trirutile ZnTa$_2$O$_6$ by DFT (r2SCAN) => theoretical bandgap 3.44 eV; vs observed: ZnTa2O6 (Pbcn): band gap = 4.36 eV
Cu$_2$CdGeS$_4$ in Pc by hybrid DFT (HSE06) => theoretical bandgap 1.70 eV; vs observed: Cu2CdGeS4 (wurtz-stannite, Pmn21): band gap = 2.0 eV (300 K, average or recommended value)
MgZnSeS in Pna21 by hybrid DFT (HSE06) => theoretical bandgap 3.52 eV
CdGe$_2$O$_5$ in P$\bar{1}$ by hybrid DFT (HSE06) => theoretical bandgap 3.69 eV
Ca$_3$Ga$_3$N$_5$ in P$\bar{1}$ by hybrid DFT (HSE06) => theoretical bandgap 2.92 eV
HfMn$_6$GaGe$_5$ in P$\bar{6}$m2 by DFT (r2SCAN) => theoretical bandgap 0.00 eV
BaSbO$_2$Cl in Cmcm by DD-r2SCANH with spin-orbit coupling => theoretical bandgap 5.05 eV
Sr$_3$GaAlP$_4$ in C2 by hybrid DFT (HSE06) => theoretical bandgap 1.92 eV
ZrSi$_2$O$_6$ in C2/c by G0W0 with spin-orbit coupling => theoretical bandgap 8.28 eV
B1 MgS by r2SCANh => theoretical bandgap 4.06 eV
Al2SbP in I-42d by an optimally tuned hybrid with spin-orbit coupling => theoretical bandgap 1.92 eV
CaNb2O4 in Pbcm by DD-r2SCANH with spin-orbit coupling => theoretical bandgap 2.20 eV
AgAsO3 in C2/c by DD-r2SCANH with spin-orbit coupling => theoretical bandgap 3.35 eV
Cu2ZnIn2S5 in C2221 by DD-r2SCANH with spin-orbit coupling => theoretical bandgap 1.47 eV
Li$_7$NbO$_6$ in R3 by hybrid DFT (HSE06) => theoretical bandgap 5.36 eV
LaNb7O12 in P21/c by hybrid DFT (HSE06) => theoretical bandgap 1.21 eV